Formula; Space group; System; Method; Remark; Result
Zn and Ge co-doped wurtzite GaN (12.5% and 12.5% of cation sites, respectively); -; zero stress, one Ga₃₆Zn₆Ge₆N₄₈ special quasirandom structure (SQS); GGA-PBEsol; not checked against measurements; "lattice constant a 3.186 Å; lattice constant c 5.194 Å"
InGaZnO₄; P2/m, No. 10; vanadium substituting for gallium, Ga and Zn ordered in rows, charge 0, spin 1, about Cs symmetry, nucleus: Ga with 5 O at 1.87 to 2.17 Å, 3.32 Å from the atom with the most spin, mean of 2 alike; DD-PBE0 on HSE06 geometries; -; "quadrupole coupling eQVzz/h of ⁶⁹Ga 10.3 MHz; net spin on the atom (in its Voronoi cell) 0.001 electrons"
gas-phase ligand exchange Ti(N(CH3)2)2Cl2 + AlH3 → TiH(N(CH3)2)2Cl + AlH2Cl; -; -; collision-limit rate theory on CCSD(T)//ωB97X-D3(BJ); "not checked against measurements; no saddle was found, and the real rate may be far lower; one step's saddle wasn't found in DFT; the pair may be trapped as a complex"; "log10 of an upper bound on the rate constant in cm³ molecule⁻¹ s⁻¹ (100 °C, high-pressure limit) -13.2; log10 of an upper bound on the rate constant in cm³ molecule⁻¹ s⁻¹ (200 °C, high-pressure limit) -12.1; log10 of an upper bound on the rate constant in cm³ molecule⁻¹ s⁻¹ (300 °C, high-pressure limit) -11.4; log10 of an upper bound on the rate constant in cm³ molecule⁻¹ s⁻¹ (400 °C, high-pressure limit) -11.0"
β-Si3N4(0001) with 6.0 NH2 and 6.0 NH per nm²; -; "surface N atom (bonded to 2 H and Si, and to Ni of the adsorbate; 0.1 Å below the adsorbate-free surface's top heavy atom; one of 2 alike) beside the adsorbed product of the step N-H* + NiCp2 → N-Ni(C5H5)* + CpH, coverage 0.67 per nm²"; r2SCAN on r2SCAN+rVV10 geometries; the product may have lower forms; "Bader charge of N (ground state) -1.52 e; Bader charge of N (with the core hole, counting its charge) -1.42 e"
HfO₂; Pca2₁, No. 29; C_O-Sr_Hf associate, charge +1, at a 3-fold site of O, C1 symmetry, local vibrational mode: the 2nd highest of 2, an asymmetric O-C-O stretch; r²SCAN; -; "share of the mode's kinetic energy (on the defect's C) 0.65; share of the mode's kinetic energy (on an O 1.42 Å from the defect's C) 0.25; share of the mode's kinetic energy (on an O 1.39 Å from the defect's C) 0.06"
Ru(0001) with one hcp-bound O atom per four top-layer Ru atoms (2×2 periodicity); -; "F atom (bonded to C; one of 3 alike) of intact adsorbed CF3, θ = 0.99 nm⁻²"; PBEsol ΔSCF on r2SCAN+rVV10 geometries; its lab check passed, but had no case like this; core-level F 1s binding energy (from the Fermi level, calibrated to one measured line) 685.58 eV
SiH₂I₂* → SiHI₂* + H* on a RuSi(110) slab (CsCl type, Ru/Si-terminated) with a preadsorbed I coverage of 5.1 nm⁻²; -; A = 0.97 nm²; r2SCAN+rVV10//rev-vdW-DF2; "the same calculation in rev-vdW-DF2 missed its lab check on clean surfaces' barriers; it binds differently on the clean surface; the clean surface's value is doubtful"; energy of the transition state less that on the clean surface, both relative to the gas 1.83 eV
reactant complex of the gas-phase insertion Mo((CH3)3CN)2Cl2 + SiF2 → Mo((CH3)3CN)2(SiClF2)Cl; -; spin singlet; PBE0-D3(BJ)//ωB97X-D3(BJ); not checked against measurements; enthalpy at 298 K relative to the separated reactants -28.9 kJ/mol
amorphous In-Ga oxide (In:Ga = 1:5); -; "O atom (bonded to 3 Ga; 3.62 Å from the defect) at interstitial H (charge -1; as a hydroxyl; nearest metals Ga at 2.4 Å, Ga at 2.7 Å, In at 2.7 Å, Ga at 2.8 Å and In at 3.2 Å)"; r²SCAN; "not checked against measurements; a learned potential made the glass; it may ionize in a larger cell; metals trap two of the electrons, and in HSE06 such forms are almost never as stable as charge +1; without the cell's charged background, about 0.2 eV higher per unit of positive charge; with the core hole its sign may differ"; "initial-state O 1s binding-energy shift (relative to its element's mean in the defect-free film) -0.03 eV; initial-state O 1s binding-energy shift (relative to the same atom without the defect) 0.10 eV"
amorphous HfO2 on amorphous SiO2; -; "O atom (bonded to 4 Hf at 2.06 to 2.44 Å; 4.1 Å from the defect's centre; 2.8 Å into the amorphous HfO2 from the interface) at interstitial O (charge -2; 0.3 Å into the amorphous SiO2 from the interface) in a stack"; r2SCAN ΔSCF on HSE06 geometries; "atoms' shifts narrowly missed their lab check; one small model of the interface; includes a wider rearrangement of the stack; atoms move off their sites"; core-level O 1s binding-energy shift (relative to the mean line inside the amorphous HfO2 without the defect) -0.43 eV
ordered Hf₀.₅Zr₀.₅O₂; Pc, No. 7; F_O-Sc_Hf associate, polar orthorhombic phase, Hf and Zr in alternate (001) planes, charge +1, spin 1/2, on the O site with 2 Hf and 1 Zr at a mean 2.11 Å, about C1 symmetry, nucleus: Sc with 6 O at 2.07 to 2.25 Å and 1 F at 2.15 Å, part of the defect, 2.25 Å from the atom with the most spin; DD-PBE0 on HSE06 geometries; a lower, rearranged state exists; net spin on the atom (in its Voronoi cell) -0.008 electrons
Si(001) 2x1 (rest of the surface covered with H); -; "reaction B(C2H5)2* → BH(C2H5)* + C2H4(g) (β-hydride elimination; the group's β H atom goes to the B atom that bore the alkyl) at the two atoms of one dimer (Si-B(C2H5)2 and Si-H), simulation cell of area 2.36 nm²"; r2SCAN+rVV10; "not checked against measurements; a lower path may exist; no saddle was found"; activation barrier 1.71 eV
HF₂⁻/NH₄⁺ attack on the Si–N bond of Si(OSiH₃)(NH₂)₂–NHSiH₃ (SiON cluster model) in water; -; associative mechanism, 3 additional explicit waters, preformed etchant complex at 1 mol/L; ωB97M-V/C-PCM//B3LYP-D4; this method missed its lab check; "Gibbs energy of the reactant complex relative to the separated reactants (25 °C) 38.2 kJ/mol; Gibbs energy of the first transition state relative to the separated reactants (Si-F forms, 25 °C) 43.4 kJ/mol; Gibbs energy of the first intermediate relative to the separated reactants (adduct, 25 °C) -23.5 kJ/mol; Gibbs energy of the second transition state relative to the separated reactants (2 H transfers, 25 °C) 13.4 kJ/mol; Gibbs energy of the second intermediate relative to the separated reactants (adduct, 25 °C) -14.2 kJ/mol; Gibbs energy of the third transition state relative to the separated reactants (Si-F forms, 25 °C) 15.7 kJ/mol"
bare Ta(110) slab; -; "surface Ta atom (bonded to H and 10 Ta, and to C and Al of the adsorbate; level with the adsorbate-free surface's top heavy atom) beside reacted AlMe2(OiPr) (split into C5H12AlO (on Ta) and H (on Ta)), θ = 0.81 nm⁻²"; RPBE ΔSCF on r2SCAN+rVV10 geometries; "its lab check passed, but had no case like this; other products may be lower"; "core-level Ta 4f7/2 binding energy (from the Fermi level, calibrated to one measured line) 21.86 eV; core-level Ta 4f7/2 binding-energy shift (relative to the substrate's own line) 0.30 eV"
Pd_3 cluster adsorbed on Ag(111); -; most stable configuration found, no reaction with the surface; GGA-PBEsol; the same calculation in r2SCAN+rVV10 missed its lab check; "binding energy per atom against isolated adatoms (positive if bound) 0.42 eV; energy to detach one atom as an isolated adatom 0.80 eV; energy per atom relative to the bulk metal 1.05 eV; binding energy per atom against free atoms (positive if bound) 3.40 eV"
6-coordinate surface site on α-AlF₃(01-12); -; reaction Al(NH3)2* + 3 F* → Al vacancy + AlF3(NH3)2(g) at a top Al atom (originally bonded to 6 F), cell area 1.92 nm²; rev-vdW-DF2//r2SCAN+rVV10; "not checked against measurements; a state may be metastable"; desorption energy of the etch product 4.11 eV